Simulation summary

formula  space group  theory  per-atom electron population of the occupied Rb(4p) states  centre of gravity of the occupied Rb 4p states with respect to the top of the valence band [eV]  per-atom electron population of the occupied Cd(4d) states  centre of gravity of the occupied Cd 4d states with respect to the top of the valence band [eV]  per-atom electron population of the occupied O(2p) states  centre of gravity of the occupied O 2p states with respect to the top of the valence band [eV]
orthorhombic rubidium cadmium oxide Rb2CdO2  Pbcn, orthorhombic  r2SCAN  6.0  -10.55  10  -6.68  5.3  -1.01